formula	symmetry	case	theory	remark	result
NiSbS3	-	free-standing 2D crystal	DFT (PBEsol)	-	electron affinity 4.7 eV
Y2ScBiO6	R3	-	DFT (LDA)	doubtful: it includes the strain energy of another functional's geometry	energy of formation -3.3 eV per atom
SrCaTa2O6	I-42m	-	DFT (PBEsol)	-	density of states within about 0.2 eV of the Fermi level 0.271 states/eV per atom
ordered HgSe0.5Te0.5	R3m	-	PBE+D3	-	volume 32 Å³ per atom